DFT results

| Crystal | Symmetry | Method | Remark | Mixing energy relative to Li2O and Li2Te in the Fm-3m structure [meV atom⁻¹] |
|---|---|---|---|---|
| Li8Te3O | Pm-3m | DFT (PBE) | doubtful: the cell and its end members may not have kept one structure | 163.5 |